How well do first-principles methods describe KCaFe4As4 (P4/mmm)?

Band gap: calculated: r2SCAN+rVV10 0.00 eV; DFT (PBE) 0.00 eV; r2SCAN meta-GGA 0.00 eV | experiment: 0 eV (1144 type, a metal, no gap)